DD-PBE0 on HSE06 geometries gives Pd_Ti in rutile TiO2 (charge +2, spin 1, about Cs symmetry, nucleus: Ti with 6 O at 1.82 to 2.18 Å, 2.18 Å from the atom with the most spin, mean of 2 alike) (remark: hardly checked against measurements for such a metal; a lower, rearranged state exists) an isotropic ⁴⁷Ti hyperfine coupling a of 0.96 MHz and an axial ⁴⁷Ti hyperfine coupling b (A∥ = a + 2b) of -0.04 MHz.